gaseous Sb(NHMe)3 (name: tris(methylamido)antimony) was studied in PBE0-D3(BJ)//ωB97X-D3(BJ) (remark: not checked against measurements; the ion is at best metastable), where its adiabatic electron affinity equals -0.32 eV and its anion vertical detachment energy equals 0.79 eV.
A Pdᵢ center in cristobalite-like GeSe₂ (space group I4̄2d) was studied in r2SCAN+rVV10 (remark: the spin is unsure; a lower state may be missing), where its unpaired electrons (charge +2) equals 0.0, its unpaired electrons (charge +1) equals 1, its unpaired electrons (charge 0) equals 0.0 and its local moment on the Pd atom (charge +1, in its PAW sphere) equals 0.51 μB.
SiH₃CH₃* → CH₃* + SiH₃* on F-precovered, Si-terminated NbSi₂(101̄2) (16.3 F/nm²) (1.53 nm² cell) was studied in harmonic transition-state theory on r2SCAN+rVV10//rev-vdW-DF2 (remark: the same calculation in rev-vdW-DF2 missed its lab check on clean surfaces' barriers; the surface itself rearranges; the layer rearranges into a higher form than its reference, and a lower one may exist; the layer has a lower arrangement that the search missed; may include a further rebuilding of the surface; a lower path, on which other bonds change too, may exist), where its log10 of the backward rate constant in s⁻¹ (300 °C, per site at unit coverages) equals -25.7.
Within GGA-PBEsol, the band of the Hf-Cl stretch of Cl bonded to Hf (one mode per cell) at the reacting site after the step Zn-O-H* + HfCl4 → Zn-O-HfCl3* + HCl (earlier: ZnMe2 binds at O-H and loses Me as CH4, then H2O replaces the grafted group's Me with OH, releasing CH4) on hydroxylated α-cristobalite SiO₂(101) (single silanols, 4.9 OH/nm²) (1.6 nm² cell) (remark: not checked against measurements; the product may have lower forms; less sure, as it couples to atoms that were held; rough, from few k-points) is found to have an infrared intensity (per cell, summed over both in-plane directions) of 130 km/mol.
an O vacancy near the interface of GeO2 on Ge(111) (2.3 Å into the amorphous GeO2 from interface 1, at a site bonded to 2 Ge) was studied in r²SCAN (remark: one site in one model; shallow levels aren't counted), where its stable charge across the gap of Ge equals 0.00 e.
A Cl atom (in Cl3OW; bonded to W, and to 2 Co of the surface) of reacted WOCl4 (split into Cl3OW (on Co) and Cl (on Co)) on Co(0001) (clean surface) (coverage 1.19 per nm²) was studied in RPBE ΔSCF on r2SCAN+rVV10 geometries (remark: its lab check passed, but had no case like this; other products may be lower), where its core-level Cl 2p3/2 binding energy (from the Fermi level, calibrated to one measured line) equals 198.92 eV.
Within LC-ωPBE-D3(BJ)/SMD//B3LYP-D4 with no outer waters, the formation of [Co(C₉H₆NO)(H₂O)₄]⁺ from [Co(H₂O)₆]²⁺ and C₉H₆NO⁻ with release of 2 H₂O in aqueous solution (ligand, in any protonation state: 8-hydroxyquinolinate) (remark: the same calculation in ωB97M-V/SMD missed its lab check; the method's mean absolute error on like measurements is 10.4 log units) is found to have a log10 of the binding constant at 25 °C of 18.7.
The reaction N-H* + B(OEt)3 → N-B(OEt)2* + EtOH (first ligand exchange) on β-Si3N4(0001) with 6.0 NH2 and 6.0 NH per nm² (1.50 nm² cell) was studied in r2SCAN+rVV10, where its highest occupied level of the slab (after the step, with any gaseous product gone, relative to vacuum) equals -4.39 eV, its lowest unoccupied level of the slab (after the step, with any gaseous product gone, relative to vacuum) equals -0.64 eV and its change in the cell's outward dipole (after the step, with any gaseous product gone, from the surface before the step) equals -0.12 e Å.
The etch reaction 1/2 Y2O3(s) + 3 Htfac(g) → Y(tfac)3(g) + 1.5 H2O(g) (tfac = trifluoroacetylacetonate) of Y₂O₃(s) (space group Ia-3) was studied in ωB97M-V//r2SCAN+rVV10 (remark: only r2SCAN+rVV10 has a lab check's verdict), where its overall reaction energy per atom removed equals -0.59 eV.
the reaction Ni(acac)2* → Ni(acac)* + acac* on Ni/Si-terminated NiSi(111) precovered with 3.9 CH3 per nm² (1.54 nm² cell, acac: acetylacetonate) was studied in rev-vdW-DF2 (remark: this method missed its lab check on clean surfaces' barriers; the path may rise further; a lower path may have been missed; any barrier to entering the layer is left out; only an estimate, as no saddle converged; DFT didn't follow the whole path), where its energy of the transition state relative to the gas-phase reactant equals -1.03 eV.
A Ga atom (bonded to 4 O; to 5 O without the defect; 3.49 Å from the defect) at interstitial H (charge -1; as H on metal; nearest metals Zn at 1.6 Å, Zn at 1.7 Å, Ga at 3.2 Å, Ga at 3.2 Å and Ga at 3.5 Å) in amorphous gallium-zinc oxide (1:1 Ga:Zn) was studied in r²SCAN (remark: not checked against measurements; a learned potential made the glass; usually not the lowest form at this charge; includes a lasting rearrangement of the glass; without the cell's charged background, about 0.2 eV higher per unit of positive charge; with the core hole its sign may differ), where its initial-state Ga 1s binding-energy shift (relative to its element's mean in the defect-free film) equals -0.22 eV and its initial-state Ga 1s binding-energy shift (relative to the same atom without the defect) equals -0.02 eV.
SiMe3Cl adsorbed on GaN(10-10), with one NH2 on each top Ga and one H on each top N (coverage 1.01 per nm², intact) was studied in r2SCAN+rVV10, where its deformation energy of the surface equals 0.00 eV, its deformation energy of the adsorbate equals 0.01 eV, its interaction energy of the deformed adsorbate and surface equals -0.46 eV and its nonlocal dispersion term of the adsorption energy equals -0.29 eV.
the third intermediate in the aqueous cleavage of the Si-N bond of Si(OSiH3)(NH2)2-NHSiH3 (a cluster model of silicon oxynitride) by HF with H3PO4 (3 further explicit waters, etchant at 1 mol/L, its parts already together, associative path; at this point: adduct) was studied in ωB97M-V/SMD//B3LYP-D4, where its Si-N Wiberg bond order (bond to the leaving group) equals 0.68, its intrinsic atomic orbital charge on the central Si equals 1.79 e, its intrinsic atomic orbital charge on the leaving N equals -1.20 e and its Si-F Wiberg bond order (new bond) equals 0.46.
layered hexagonal AlN alloyed with Mg and Mo (6.25% and 2.08% of the cation sublattice, respectively), flat layers imposed (stress-free, one quasi-random Al44Mg3MoN48 cell) was studied in HSE06 on r2SCAN+rVV10 geometries (remark: not checked against measurements), where its energy relative to the wurtzite phase equals 171.3 meV per formula unit.
Al on one Ru site paired with F displaced from the center of a second, vacant Ru site in Ru (space group P6₃/mmc) (96-site supercell, 3.60 Å apart, on lattice sites 4.27 Å apart, sharing 3 host neighbours, F beside 3 Ru) was studied in PBEsol on rescaled r2SCAN geometries (remark: the same calculation in r2SCAN missed its lab check on indium's pairs in Cu and Ag; may include binding to the vacancy beside F; the interaction reaches far, so further shells and periodic images may matter), where its binding energy (positive if they attract) equals -0.093 eV.
The reaction As(CH3)3(g) → As(CH3)2* + CH3* (dissociative adsorption; As(CH3)2 goes to the As atom and CH3 to the In atom) at two bonded surface atoms (bare In and bare As) on clean InAs(110) (1.57 nm² cell) was studied in r2SCAN+rVV10 (remark: not checked against measurements), where its adsorption energy before reaction (negative if bound) equals -1.09 eV and its reaction energy (from the separated reactants to the product) equals -0.82 eV.
NiSi₂(597) surface (fluorite structure, unreconstructed, terrace ending in a whole Si-Ni-Si layer, vicinal to (111), second lowest-energy edge termination in PBEsol at midway chemical potentials, whose least coordinated atom is Si with 5 neighbours, with 1 more Si atom per period than the crystal and its terraces would have) was studied in LDA on rescaled PBEsol geometries (remark: not checked against measurements), where its work function equals 4.82 eV.
Within HSE06 on r2SCAN geometries, an O atom (bonded to 1 In and 2 Ga at 1.83 to 2.17 Å) in amorphous InGaZnO_x (In/Ga/Zn molar ratio 1/3/2) (defect-free, quenched sample 6) (remark: such values missed their lab check; a learned potential made the glass) is found to have a quadrupole coupling C_Q of ¹⁷O of 4.70 MHz.
Within HSE06 ΔSCF on r2SCAN geometries, the (Be(C)–As(C)) defect complex in cubic diamond (C) (charge +1, atom: C with 3 C at 1.52 to 1.54 Å and 1 As at 1.84 Å, 1.8 Å from the defect) (remark: such values missed their lab check; one k-point can split like atoms by about 0.3 eV) is found to have a core-level C 1s binding-energy shift (relative to the perfect crystal) of 0.29 eV.
Within optB88-vdW//rev-vdW-DF2, decomposition of adsorbed HCOOH to adsorbed HCO and adsorbed OH on Ir(211) with 12.8 preadsorbed F atoms per nm² (1.09 nm² cell) (remark: the same calculation in rev-vdW-DF2 missed its lab check on clean surfaces' barriers; the layer rearranges into a higher form than its reference, and a lower one may exist; the barrier may be too high, as the path starts above the reactants' lowest state) is found to have a reverse activation barrier from the separately adsorbed products of 0.83 eV.
the gas-phase dissociative ionization e⁻ + TiF4(C2H4) → TiF3(C2H4) + F⁺ + 2 e⁻ was studied in CCSD(T)//ωB97X-D3(BJ) (remark: not checked against measurements; some of this molecule's thresholds have a large triples correction), where its thermochemical threshold energy at 0 K equals 22.70 eV.
Within rev-vdW-DF2, solid Ti(C9H16NO2)2(NEt2)2 (C9H16NO2 has SMILES COCCCN=C(C)C=C(C)[O-]) (molecular crystal, space group C2/c, 2 formula units per primitive cell, hypothetical packing copied from the Zr analogue) is found to have a density of 1.186 g/cm³ and a lattice constant along the unique axis of 9.606 Å.
Within r²SCAN, a Ga atom (with a share of the trapped electrons; neighbours O at 1.84, 1.97 and 1.98 Å; nearest metal Ga at 2.41 Å; 3.88 Å from the defect) at interstitial H (charge -1; as a hydroxyl; nearest metals Ga at 2.4 Å, Ga at 2.6 Å, Ga at 2.7 Å, Zn at 3.0 Å and Ga at 3.2 Å) in amorphous gallium-zinc oxide (5:1 Ga:Zn) (remark: such values missed their lab check; a learned potential made the glass; metals trap two of the electrons) is found to have a quadrupole coupling C_Q of ⁷¹Ga of -32.2 MHz and a field-gradient asymmetry η of 0.53.
Within LDA on r2SCAN+rVV10 geometries, an M-phase (P21/c) Hf₀.₅Zr₀.₅O₂ (001) film with 2 layers of metal ions and vacuum on both sides (Hf and Zr in alternate planes, with 2 × (O replaced by 2 F) on each face per 27 Å² cell) (remark: not checked against measurements; the bare film is only metastable) is found to have an energy change from the bare film (per O replaced by 2 F, taking up HF and giving off H2O, negative if favorable) of -2.584 eV.
cyclo[CCHCHCHCH] adsorbed on Si-terminated MnP-type RhSi(011) (axes b < a < c) precovered with 15.2 Si per nm² (1.58 nm² cell) was studied in r2SCAN+rVV10//rev-vdW-DF2 (remark: the same calculation in rev-vdW-DF2 missed its lab check on clean surfaces), where its formation energy (against CH4(g) and H2(g)) equals 5.82 eV and its change in adsorption energy from the clean surface (positive if weaker) equals -0.39 eV.
Within r2SCAN molecular dynamics, the recoil ejection of ZrF from the surface of fluorinated monoclinic ZrO2(001), with 7.5 bridging F per nm² (kick along the outward normal to the group ZrF as a whole with ligands that it shared with its neighbours, which has 4 Zr-O, 1 Zr-F and 1 F-Zr bonds to the surface and whose Zr lies 1.14 Å below the highest atom, 1.07 nm² cell at 0 K) (remark: not checked against measurements; may be off, as the trajectory didn't conserve energy well; it passes close to another atom; the threshold for a recoil of one of its atoms alone could be quite different) is found to have a threshold recoil energy (at which the Zr leaves as ZrF2O) of 12.0 eV.
A Ga atom (bonded to 5 O; 3.23 Å from the defect) at interstitial H (charge -1; as a hydroxyl; nearest metals Ga at 2.4 Å, Ga at 2.4 Å, Zn at 2.6 Å, Ga at 3.2 Å and Ga at 3.3 Å) in amorphous InGaZnO4 (cooled at 3 K/ps) was studied in HSE06 on r2SCAN geometries (remark: such values missed their lab check; a learned potential made the glass; it may ionize in a larger cell; metals trap two of the electrons, and in HSE06 such forms are almost never as stable as charge +1; the sign means little, as η is near 1), where its quadrupole coupling C_Q of ⁷¹Ga equals -15.9 MHz.
Within LC-ωPBE-D3(BJ)/SMD//B3LYP-D4, the aqueous oxidation of the Si-Si bond of Si(OH)3-SiH2BH3⁻ (a cluster model of boron-doped silicon) by peracetic acid (3 further explicit waters, etchant at 1 mol/L, multistep oxidation) (remark: this method missed its lab check) is found to have a Gibbs energy of the reactant complex relative to the separated reactants (25 °C) of 16.3 kJ/mol, a Gibbs energy of the first transition state relative to the separated reactants (Si-O forms, 25 °C) of 93.9 kJ/mol, a Gibbs energy of the first intermediate relative to the separated reactants (adduct, 25 °C) of 92.7 kJ/mol, a Gibbs energy of the second intermediate relative to the separated reactants (adduct, 25 °C) of 66.2 kJ/mol, a Gibbs energy of the third transition state relative to the separated reactants (Si-O forms, Si-Si breaks, O-O breaks and 2 H transfers, 25 °C) of 98.8 kJ/mol and a Gibbs energy of the product complex relative to the separated reactants (25 °C) of -533.0 kJ/mol.
Within r2SCAN+rVV10//rev-vdW-DF2, CuI* → Cu* + I*, θ-CuAl₂(001), Al-terminated, 21.9 Cu·nm⁻² pre-adsorbed (1.46 nm² cell) (remark: the same calculation in rev-vdW-DF2 missed its lab check on clean surfaces' barriers; the layer has a lower arrangement that the search missed; the barrier may be far too high, as the path may not begin at the reactant's lowest pose; the surface itself rearranges; counts from the reactant's rearranged layer; the top may be too high, as its layer is in a higher form than the reactant's; the layer is metastable; the top lies below the separated reactants or products) is found to have an energy of the transition state relative to the gas-phase reactant of -3.84 eV and an energy of the transition state less that on the clean surface, both relative to the gas of -0.45 eV.
Within PBEsol on HSE06 geometries, the (Ti(Si)–As(Si)) defect complex in 4H-SiC (space group P6₃mc) (4H polytype, charge 0, spin 1/2, on the hexagonal site of Si and the quasi-cubic site of Si, about Cs symmetry, nucleus: Ti with 4 C at 2.01 to 2.13 Å, part of the defect and with the most spin) (remark: not checked against measurements) is found to have a quadrupole coupling eQVzz/h of ⁴⁷Ti of -23.1 MHz.
An O atom (neighbours Ga at 1.90 Å (which has 5 O), Zn at 1.93 Å (4 O), Zn at 1.97 Å (5 O), In at 2.64 Å (5 O); 2.66 Å from the defect) at an O vacancy (charge +2; the missing O was bonded to 2 In, 1 Ga and 1 Zn; nearest metals In at 2.4 Å, In at 2.5 Å, Ga at 2.6 Å, Zn at 2.9 Å and Zn at 3.0 Å) in amorphous InGaZnO_x (In/Ga/Zn molar ratio 3/2/1) was studied in r²SCAN (remark: such values missed their lab check; a learned potential made the glass), where its quadrupole coupling C_Q of ¹⁷O equals -2.84 MHz and its field-gradient asymmetry η equals 0.46.
Within transition-state theory on RPBE//r2SCAN+rVV10, the reaction O-H* + (O)2GaMe* → (O)3Ga* + CH4 (later ligand exchange; following O-H* + GaMe3 → O-GaMe2* + CH4 and then O-H* + O-GaMe2* → (O)2GaMe* + CH4; the grafted Ga is bonded to three O of the surface) on (001) surface of monoclinic HfO₂, hydroxylated with 7.6 bridging OH per nm² (1.06 nm² cell) (remark: r2SCAN+rVV10 missed its lab check on barriers; a higher saddle may lie on the way; may be largely strain) is found to have a log10 of the rate constant of crossing the barrier in s⁻¹ (100 °C) of -14.8, a log10 of the rate constant of crossing the barrier in s⁻¹ (200 °C) of -8.9, a log10 of the rate constant of crossing the barrier in s⁻¹ (300 °C) of -5.1 and a log10 of the rate constant of crossing the barrier in s⁻¹ (400 °C) of -2.5.